Task: estimate the r2SCAN with HSE06 band edges result for an indium vacancy in InGeO$_3$ (#162) (in the growth that favours it most) (remark: further charges may be stable).
Answer: formation energy with Fermi level in mid gap 7.18 eV

Task: estimate the r²SCAN result for a (001)-oriented surface of Sc$_4$Se$_3$S$_2$ (#12) (outermost layer S, subsurface Sc).
Answer: tensile surface stress averaged over directions 0.3 N/m